Computed values

[HSE06+D3(BJ)] S vacancy in the near-interface region of amorphous SiO2 on a single MoS2 layer, 1.5 Å inside the 1L-MoS2 from interface 1, site with 3 bonds to Mo (remark: one site in one model): total spin moment in charge state +1 = 1 μB, shortest Mo···Mo separation across the vacancy, charge state +1 = 3.19 Å, max. Hirshfeld spin per atom (Mo, q = +1) = 0.25 μB
[HSE] vacant O site with 2 N occupying 2 adjacent O sites, near the amorphous Al2O3/amorphous InGaZnO4 interface, distance from interface 1 into the amorphous Al2O3: 0.6 Å (remark: one site in one model; involves a charge at which two N have bonded as N2 or its anion): total spin moment in charge state +6 = 0.00 μB
[HSE] O vacancy near the interface of a nitrided SiO2 film on Si(001), 0.9 Å into Si from interface 1, 2-fold Si-coordinated site (remark: one site in one model): total spin moment in charge state 0 = 0.00 μB, shortest Si···Si separation across the vacancy, charge state 0 = 2.54 Å
[HSE] Si vacancy near the Si2N2O/Si(001) interface, 5.0 Å into Si from interface 2, 4-fold Si-coordinated site (remark: one site in one model; the carrier is trapped on other atoms nearby): total spin moment in charge state -2 = 0.00 μB, shortest Si···Si separation across the vacancy, charge state -2 = 2.41 Å